Simulation summary

We ran r2SCAN+D4 on PoTe2 (P-3m1) (remark: with spin-orbit coupling) and found that its E_compound − E_competing phases is 66 meV per atom.
When Na₇AgPd₄Te₇Se (Cm, No. 8) is calculated with r2SCAN+rVV10, the E_compound − E_competing phases is 52 meV per atom.